DFT results

With r²SCAN, we obtain for CdHg2ZnTeS3 (Amm2) a lowest optical phonon at the zone centre (negative if imaginary) of 21.28 cm⁻¹.
Calculations on ScCu2Ga3 (P6/mmm) with r²SCAN yield a lowest optical phonon at the zone centre (negative if imaginary) of -33.73 cm⁻¹.
Calculations on Lu3HfPd4 (Cm) (+1.6% axial strain along [001] at fixed cross-section) with r²SCAN yield a lowest optical phonon at the zone centre (negative if imaginary) of 31.22 cm⁻¹.
With PET-OMat-S (machine-learned potential), we obtain for YNi4Sn (Cmmm) a lowest optical phonon at the zone centre (negative if imaginary) of 79.21 cm⁻¹.
Calculations on Ti2NbAl5 (Pmm2) with MACE-MPA-0 (machine-learned potential) yield a lowest optical phonon at the zone centre (negative if imaginary) of 148.1 cm⁻¹.
Calculations on CaSrMgMoO6 (F-43m) with HSE06 yield a lowest optical phonon at the zone centre (negative if imaginary) of -177.3 cm⁻¹.
With HSE06, we obtain for SnPtO4 (I41md) a lowest optical phonon at the zone centre (negative if imaginary) of 90.31 cm⁻¹.
Calculations on B4PAs2Sb (R3m) with PBEsol yield a lowest optical phonon at the zone centre (negative if imaginary) of 89.72 cm⁻¹.
Calculations on ScGe2BiSe5 (P3m1) with r²SCAN+rVV10 yield a lowest optical phonon at the zone centre (negative if imaginary) of 28.73 cm⁻¹.
Calculations on RbCsI2O6 (Pm) with r²SCAN yield a lowest optical phonon at the zone centre (negative if imaginary) of 43.28 cm⁻¹, a mean electronic relative permittivity of 3.240 and a long-wavelength refractive index (mean over directions) of 1.800.
Calculations on NaLi2N (I-4m2) with PBEsol (remark: doubtful) yield a lowest optical phonon at the zone centre (negative if imaginary) of 171.4 cm⁻¹.
Calculations on PdIn (Pm-3m) (+2% biaxial strain in the (111) plane, other dimensions held) with PBEsol yield a lowest optical phonon at the zone centre (negative if imaginary) of 122.8 cm⁻¹.
With PBEsol, we obtain for MgGa2Se4 (I-42m) a lowest optical phonon at the zone centre (negative if imaginary) of 76.96 cm⁻¹.
Calculations on CaIrPtO6 (P312) with r²SCAN yield a lowest optical phonon at the zone centre (negative if imaginary) of 154.4 cm⁻¹.
Calculations on Cd4SSe3 (Pmn21) (at 4.5 GPa) with r²SCAN yield a lowest optical phonon at the zone centre (negative if imaginary) of 23.38 cm⁻¹.
With HSE06, we obtain for Zr4W (I4/m) a lowest optical phonon at the zone centre (negative if imaginary) of 69.13 cm⁻¹.
Calculations on Pt4AlGa3Ge4 (P-43m) (-2% uniaxial deformation along [001]) with r²SCAN yield a lowest optical phonon at the zone centre (negative if imaginary) of 81.79 cm⁻¹.
With r²SCAN, we obtain for luzonite Cu3AsS4 (+3% uniaxial deformation along [100]) a lowest optical phonon at the zone centre (negative if imaginary) of 71.40 cm⁻¹.
With r²SCAN, we obtain for Ta3P5 (Cmcm) ((010) plane strained biaxially by +3%) a lowest optical phonon at the zone centre (negative if imaginary) of -54.54 cm⁻¹.
With HSE06, we obtain for BaLaSn2O6 (Fm-3m) a lowest optical phonon at the zone centre (negative if imaginary) of -217.9 cm⁻¹.
With PBEsol, we obtain for NaCu3SSe (P3m1) a lowest optical phonon at the zone centre (negative if imaginary) of 47.99 cm⁻¹.
With MACE-MPA-0 (machine-learned potential), we obtain for Y2Sc2O (P4/mmm) a lowest optical phonon at the zone centre (negative if imaginary) of 97.98 cm⁻¹.
Calculations on PdSi2 (Fm-3m) (on the lattice of NiSi2) with GAM yield a lowest optical phonon at the zone centre (negative if imaginary) of 399.4 cm⁻¹.
Calculations on Ti6Al2O (P-3m1) (on the lattice of Ti6In2O) with HSE06 yield a lowest optical phonon at the zone centre (negative if imaginary) of 126.0 cm⁻¹.